[PBEsol+D3] CuAsN₂ (I4̄2d, tetragonal): formation energy from the elements = 0.28 eV per atom
[r²SCAN0] cubic WO₃, sheared by +3% between the [110] and [001] axes: calculated E_g (direct) = 3.719 eV [experiment: unstrained WO3 (P21/c): smallest direct gap 3.5 eV (direct optical gap, photoelectrochemical)]
[r²SCAN+SOC] PbPt₆Ta (Amm2, orthorhombic) (remark: doubtful: it includes the strain energy of another functional's geometry): ΔE relative to the P4/mmm configuration = 19.52 meV per atom
[r2SCAN] BaGeBi2 (Cmcm) (remark: doubtful): N(E) within ~0.2 eV of E_F = 0.355 states/eV per atom
[SevenNet-0 (machine-learned potential)] La2AuCdSi2 (P-6m2): lowest optical phonon frequency at Γ (imaginary shown as negative) = 55.68 1/cm
[r2SCAN] SnCuPd (P4/nmm, tetragonal): N(E) within ~0.2 eV of E_F = 0.412 states/eV per atom
[PET-OMAD-S (machine-learned potential)] Rh3Zn2As (P-3m1): lowest optical phonon frequency at Γ (imaginary shown as negative) = 115.7 1/cm
[PBEsol] GaNb₄Te₈ (F4̄3m, cubic): volume per atom = 26.1 A^3/atom